Crystal, System, Functional, Remark, Result
"Me2S adsorbed on hydroxylated α-Al2O3(0001), with 15.3 bridging OH per nm²", "coverage 0.73 per nm², intact", RPBE-D3//r2SCAN+rVV10, not checked against measurements, adsorption energy (negative if bound) -0.56 eV
N₂H₄ adsorbed on α-cristobalite SiO₂(101) with 4.9 × 10¹⁴ single silanols per cm², "coverage 0.61 per nm², intact", ωB97M-V//r2SCAN+rVV10, the same calculation in r2SCAN+rVV10 missed its lab check, adsorption energy (negative if bound) -0.83 eV
Rh(hfac)(CO)2 adsorbed on Rh(111), hfac: hexafluoroacetylacetonate, optB88-vdW//rev-vdW-DF2, the same calculation in rev-vdW-DF2 missed its lab check, "adsorption energy (negative if bound) -3.41 eV; formation energy (against Rh(s), CH4(g), H2O(g), HF(g) and H2(g)) 10.16 eV"
C2H6 adsorbed on β-Si3N4(0001) with 6.0 F and 6.0 NH per nm², "coverage 0.67 per nm², intact", HSE06-D3//r2SCAN+rVV10, not checked against measurements, adsorption energy (negative if bound) -0.28 eV
MoO₂Cl₂/m-WO₃(001) (clean surface), "coverage 0.92 per nm², intact", ωB97M-V//r2SCAN+rVV10, not checked against measurements, adsorption energy (negative if bound) -1.08 eV
"In(acac)3 adsorbed on hydroxylated β-Ga2O3(010), with 5.8 terminal OH and 5.8 bridging OH per nm²", "coverage 0.49 per nm², intact", ωB97M-V//r2SCAN+rVV10, "not checked against measurements; partly dissociated, with a bond stretched by over 18%", adsorption energy (negative if bound) -1.96 eV
SiH2(NHtBu)2 adsorbed on bare anatase TiO2(101), "coverage 0.52 per nm², intact", r2SCAN+rVV10, "not checked against measurements; at best metastable, as a reacted form is lower in r2SCAN+rVV10", adsorption energy (negative if bound) -1.51 eV
"GaMe3 adsorbed on hydroxylated monoclinic ZrO2(-111), with 4.5 bridging OH per nm²", "coverage 0.75 per nm², intact", ωB97M-V//r2SCAN+rVV10, not checked against measurements; a bond of the surface opens, adsorption energy (negative if bound) -1.37 eV
BuOH adsorbed on bare Cu2O(111), "coverage 0.81 per nm², intact", ωB97M-V//r2SCAN+rVV10, -, adsorption energy (negative if bound) -1.68 eV
"bis(N,N'-diisopropylacetamidinato)iron adsorbed on bare Cu(111)", "coverage 0.67 per nm², intact", r2SCAN+rVV10, "this method missed its lab check; partly dissociated, with a bond stretched by over 18%", adsorption energy (negative if bound) -2.16 eV
HN(CH3)2 adsorbed on Al/Rh-terminated RhAl(110), -, rev-vdW-DF2, this method missed its lab check, "adsorption energy (negative if bound) -1.11 eV; formation energy (against CH4(g), NH3(g) and H2(g)) 0.78 eV"
MoF₆ adsorbate on non-crystalline HfO₂ with an areal density of 6.7 OH groups per nm², "coverage 0.84 per nm², intact", RPA+rSE@PBEsol//r2SCAN+rVV10, "not checked against measurements; partly dissociated, with a bond stretched by over 18%; one small patch, and a learned potential made the glass; a bond of the surface opens", adsorption energy (negative if bound) -1.78 eV